reaction Rh(acac)(cod)* → Rh(cyclo[CH2CH2CHCHCH2CHCHCH])(acac)* + H* on Rh(211) precovered with 7.9 NH per nm², 1.78 nm² cell, acac: acetylacetonate, cod: 1,5-cyclooctadiene; harmonic transition-state theory on r2SCAN+rVV10//rev-vdW-DF2 (remark: the same calculation in rev-vdW-DF2 missed its lab check on clean surfaces' barriers; the surface itself rearranges; any barrier to entering the layer is left out; the slab's lower magnetic state isn't used; may be too fast, as any rise to the separated fragments isn't counted); log10 of the reactive sticking probability at 300 °C, assuming no blocking by the layer: -2.6
reaction Ru(C2H5)Cp(CO)2* → Ru(CH3CH)Cp(CO)2* + H* on Ru(10-15) precovered with 8.9 O per nm², lateral cell area: 1.69 nm²; harmonic transition-state theory on RPBE//rev-vdW-DF2 (remark: the layer has a lower arrangement that the search missed; the layer rearranges into a higher form than its reference, and a lower one may exist; the search may have missed a lower arrangement of the layer; any barrier to entering the layer is left out; may be too fast, as any rise to the separated fragments isn't counted); log10 of the reactive sticking probability at 300 °C, assuming no blocking by the layer: -14.5
elementary step Mo(acac)3* → Mo(acac)2* + acac* on Mo(110) with 8.0 CO nm⁻² preadsorbed, 1.75 nm² cell, acac: acetylacetonate; harmonic transition-state theory on rev-vdW-DF2 (remark: this method missed its lab check on clean surfaces' barriers; a lower path may have been missed; any barrier to entering the layer is left out; may be too fast, as any rise to the separated fragments isn't counted); log10 of the reactive sticking probability at 300 °C, assuming no blocking by the layer: 0.0